Computed values

Compound; Symmetry; Case; Theory; Result
ordered In0.75Ga0.25As0.25Sb0.75; R3m, rhombohedral; -; LDA; lowest optical phonon at the zone centre (negative if imaginary) 29.62 cm⁻¹
CaCu4As2; R-3m, rhombohedral; -; PET-OMAD-S (machine-learned potential); lowest optical phonon at the zone centre (negative if imaginary) 67.23 cm⁻¹
AuPS2; Pm, monoclinic; +2% (100) biaxial strain; vdW-DF2; lowest optical phonon at the zone centre (negative if imaginary) 55.92 cm⁻¹
Ti4ZnInO2; P-6m2; -2.4% biaxial strain in the (10-10) plane; PBEsol; lowest optical phonon at the zone centre (negative if imaginary) 79.95 cm⁻¹
Al2ZrO5; Cmcm, orthorhombic; -0.5% (001) biaxial strain; r2SCAN; "lowest optical phonon at the zone centre (negative if imaginary) -66.26 cm⁻¹; mean electronic relative permittivity 3.439; long-wavelength refractive index (mean over directions) 1.855"
Ba3Sr3As2PBr3; Cm, monoclinic; +2.4% (010) biaxial strain; r2SCAN; "lowest optical phonon at the zone centre (negative if imaginary) 49.20 cm⁻¹; mean electronic relative permittivity 5.019; long-wavelength refractive index (mean over directions) 2.240"
B1 MgSe; -; [110]–[001] shear strain: +3.6%; PET-OMAD-S (machine-learned potential); "lowest optical phonon at the zone centre (negative if imaginary) 187.7 cm⁻¹; mean lattice thermal conductivity at 300 K 9.685 W/(m K); mean lattice thermal conductivity at 300 K with a single isotope of each element 9.935 W/(m K)"
Sn; Cmcm, orthorhombic; -; PET-OMAD-S (machine-learned potential); lowest optical phonon at the zone centre (negative if imaginary) 15.74 cm⁻¹
SrCaCdAsSb; Cmc2_1, orthorhombic; uniaxial strain ∥ [100]: +2%, transverse dimensions constant; PBEsol; lowest optical phonon at the zone centre (negative if imaginary) 47.99 cm⁻¹
LaSc2Ga3; P4/mmm, tetragonal; biaxially strained by +1.6% in the (001) plane, cell otherwise fixed; HSE06; lowest optical phonon at the zone centre (negative if imaginary) 72.32 cm⁻¹
TiMoS3Se; P3m1, trigonal; -; r2SCAN+D3(BJ); lowest optical phonon at the zone centre (negative if imaginary) 29.92 cm⁻¹
Ti2V; P-3m1, trigonal; -; PET-OMAD-S (machine-learned potential); lowest optical phonon at the zone centre (negative if imaginary) -113.3 cm⁻¹